DFT results

formula & case & theory & remark & isotropic ²⁷Al HFCC [MHz] & axial part b of the aluminum-27 hyperfine interaction (A∥ = A_iso + 2b) [MHz] \\
\hline
AlN & Ca_Al–Hf_Al center, charge -1, spin 1/2, about C1 symmetry, nucleus: Al with 4 N at 1.84 to 1.93 Å, 3.07 Å from the atom with the most spin & PBEsol on HSE06 geometries & the isotropic part lacks core polarization & 5.19 & 5.71 \\